## TaN(001)/amorphous Al2O3/TaN(001), Ta atom (bonded to 5 N at 2.15 to 2.30 Å and 1 Al at 2.71 Å; in the electrode's outer plane) in a stack
r2SCAN ΔSCF results
remark: atoms' shifts narrowly missed their lab check; one small model of the interface; the stack has a lower, rebuilt form
Ta 4f core-level shift relative to the free TaF5 molecule (solid BE from EF, molecular BE from E_vac): -12.03 eV
Ta 4f chemical shift from the mean binding energy in the electrode interior: -0.26 eV

## amorphous HfO2 film with TaN(001) top and bottom electrodes and 4.8 × 10¹⁴ cm⁻² of extra oxygen, Ta atom (bonded to 5 N at 2.17 to 2.27 Å and 1 Ta at 2.85 Å; 2.1 Å from the defect's centre; 4.5 Å into the electrode from the electrode's other outer plane) at an N vacancy (4.4 Å into the electrode from the electrode's outer plane) in a stack
PBEsol ΔSCF on r2SCAN geometries results
remark: atoms' shifts narrowly missed their lab check; one small model of the interface; the stack has a lower, rebuilt form
Ta 4f core-level shift relative to the free TaF5 molecule (solid BE from EF, molecular BE from E_vac): -11.72 eV
Ta 4f BE shift vs. the mean BE inside the defect-free electrode: -0.33 eV
Ta 4f initial-state shift with respect to the average binding energy in the electrode interior of the defect-free stack: -0.46 eV
Ta 4f CLS, final-state part (ref. electrode interior mean, no defect): 0.13 eV